Computed values

crystal & symmetry & case & functional & result \\
\hline
hexagonal BFe4Lu & P6/mmm & point defect P_B, 1/6 substitution & PBEsol & average DOS within approximately ±0.4 eV of the Fermi level 0.882 states/eV per atom; spin polarization near the Fermi level -18.73 %; net spin magnetic moment per cell 40.29 Bohr magnetons; max. atomic spin moment m_s 2.282 Bohr magnetons \\
orthorhombic trivanadium heptoxide & Pmmn & point defect N_O (site 1 of 3), 1/28 substitution & PBEsol+DMFT & maximum long-time d-shell magnetic moment in the paramagnetic phase 0.982 Bohr magnetons; instantaneous d-shell moment (maximum over sites) 1.669 Bohr magnetons \\